Calculated properties

Compound; System; Method; ⟨d(Cr–F)⟩ [Å]; Mean Cr–O(hydroxo) distance [Å]; Average Cr–OH₂ bond length [Å]; Number of solute–outer water hydrogen bonds with the solute as donor; Number of H-bonds accepted from outer-shell waters
[CrF(OH)(H2O)4]+ in aqueous media; geometry: octahedral, multiplicity: 4; B3LYP-D4/C-PCM with 12 explicit outer waters; 1.909; 1.924; 2.031; 8; 4